Simulation summary

According to r²SCAN+rVV10, TlInSiF6 in Cmme has a total magnetic moment per atom of 0.00 μB per atom.
According to r²SCAN, B1 Y5 in P2/c (remark: the magnetic order is undecided) has a total magnetic moment per atom of 0.00 μB per atom.
At the r²SCAN level, the (1$\bar{1}$2) facet of B6 Be13 C2 Si3 in P1 shows a specific surface energy of 1.53 J/m².
At the r²SCAN level, N2 Sr1 V1 in P4/nmm shows a total magnetic moment per atom of 0.00 μB per atom.
According to r²SCAN, As2 Cu1 Fe1 Li2 in R3m has a mass density of 4.90 g cm⁻³, an E$_{compound}$ − E$_{competing}$ phases of 115 meV/atom, an atomisation energy per atom of 3.26 eV atom⁻¹ and a density of states at the Fermi level of 0.15 per eV per atom.
At the r²SCAN level, Ta6WBi in Pm-3 shows a shear modulus of 90.3 GPa and a modulus of elasticity in tension of 236 GPa.
According to r²SCAN+U, O1 V1 in Cmcm has an incompressibility of 184 GPa.
According to r²SCAN+rVV10, Cr1 Ga1 Ge1 S5 in P3m1 has a calculated E$_{g}$ of 0.00 eV.
According to r²SCAN+U, Ni2 O5 S1 in I4$_{1}$/amd has a cell volume per atom of 10.9 Å³/atom.
According to r²SCAN, BeO6 in I-42d has a total magnetic moment per atom of 0.00 μB per atom.
According to r²SCAN, CaMg4Zn4P6 in P-3m1 has a cell volume per atom of 18.5 Å³/atom.
According to PBEsol+DMFT at 600 K with a fixed double counting, paramagnetic, Nb4CrC4 in I4/m (double counting: fixed, bands: pbesol, kelvin: 600) has a paramagnetic DMFT band gap of 0.0 eV, a largest long-time local moment (z component, paramagnetic DMFT) of 2.26 μ_B and a maximum DMFT instantaneous local moment √⟨m_z²⟩ of 2.86 μ_B.